DFT results

ScP5 [P21/m]; r²SCAN; formation energy -0.5 eV per atom
La16MnO16Se3S8 [Fmm2]; r²SCAN; formation energy -3.1 eV per atom